Calculated properties

* cubic perovskite BaMoO3: DFT-PBEsol volume 12.9 Å³ per atom
* AgGe2Te3 (P-1): r2SCAN+rVV10 volume 29.9 Å³ per atom